First-principles data

[r2SCAN+D3(BJ)] ScBi2SbSe6 in Cm, sheet, 1-layer slab: conduction-band effective mass = 0.23 m₀
[PET-MAD-S 1.6 (machine-learned potential)] BaRuAsF in P4/nmm: volume = 20.6 Å³/atom
[PBEsol] NaAsS2 in C2/c, (100) surface, 13.2 Å film: ionization potential (IP) = 4.99 eV
[r2SCAN+rVV10] CdSnO2 in Pm, neutral Cd-site vacancy (site 3 of 3), 24 atoms per supercell: average outward displacement of the defect's nearest neighbors = 0.514 Å, maximum change in position of a host atom = 1.024 Å
[HSE06] Sn3BiTe4 in R-3m: D(E) averaged from about 0.4 eV below to about 0.4 eV above EF = 0.440 states/eV per atom
[HSE06] Zn8SeTe7 in Cm, neutral F interstitial, 32 atoms per supercell: computed widest gap in the density of states around EF = 1.957 eV, computed E_gap (HOMO-LUMO) = 0.000 eV
[HSE06] SrNi2Si (1 0 0) in Pmmn, film thickness 7.9 Å (remark: doubtful: it includes the strain energy of another functional's geometry): E_surf = 1.32 J m⁻²
[PBEsol] LiCrSe2, (11-20) film, parent-cubic {110} orientation, with a thickness of about 7 Å: E_vac − EF = 4.59 eV